Computed values

| compound | symmetry | system | theory | remark | result |
|---|---|---|---|---|---|
| monoclinic S10Sn4Ti | No. 12 | freestanding sheet, 2 monolayers | LDA | - | electron affinity χ 6.12 eV |
| CuZnAl4 | I422 | (100) surface, 6.1 Å film | PBEsol | - | vacuum work function 4.37 eV |
| TiWAlC | P-3m1 | Zn substituting for Al, 25% Zn | PBEsol | - | near-Fermi-level density of states (DOS, window half-width ≈ 0.4 eV) 0.407 states/eV per atom |
| Ni2GeSi | P21/m | (010) surface, 10.1 Å film | PW91 | - | calculated VBM–CBM gap 0.00 eV |
| rhombohedral CHfNTi (11-20) surface | No. 160 | t_film = 9.5 Å | r²SCAN | doubtful: it includes the strain energy of another functional's geometry | surface energy σ 3.35 J m⁻² |
| tetragonal Bi2O2Se | No. 139 | - | r²SCAN | - | calculated VBM–CBM gap 0.74 eV |
| monoclinic Pd3Pt2 | No. 12 | - | PBE | - | volume 15.4 Å³/atom |
| trigonal HgMgTe3Zn | No. 156 | neutral Te_Zn, supercell of 24 atoms | PBEsol | - | mean radial shift ⟨Δr⟩ of the defect's first neighbours (negative if inward) 0.294 Å; maximum change in position of a host atom 0.376 Å |
| monoclinic HfS3 | No. 11 | freestanding sheet, 2 monolayers | PBE+D3(BJ) | - | ionization potential (IP) 5.87 eV |
| hexagonal Mg2O8Zr3 | No. 186 | neutral v_Zr, supercell of 26 atoms | r²SCAN | - | mean radial shift ⟨Δr⟩ of the defect's first neighbours (negative if inward) 0.198 Å; maximum change in position of a host atom 0.565 Å |
| tetragonal O4SnTi (110) surface | No. 109 | t_film = 9.5 Å | PBE | - | ionization potential (IP) 7.75 eV |
| trigonal AsBi3Ca2Mg4 | No. 156 | neutral v_Mg (site 1 of 4), 30-atom host supercell, chemical potentials taken from the elemental phases | revTPSS | doubtful: it includes the strain energy of another functional's geometry | ΔEf 1.77 eV |